DFT results

With r²SCAN, we obtain for Tc as a dilute alloying solute in C1 N1 Ta4 in C2/m a Ta-site substitutional solution enthalpy of Tc of 0.95 eV, a solution energy of Tc on the Ta site at saturation of 1.69 eV and a misfit volume of substitutional technetium on the tantalum sublattice of -2.8 Å³.